DFT results

Q: What does RPA@r2SCAN give for tetragonal TaPb2ScO6 (I4/m) (at a pressure of 6 GPa)?
A: The enthalpy relative to the Fm-3m structure is -21.32 meV/atom.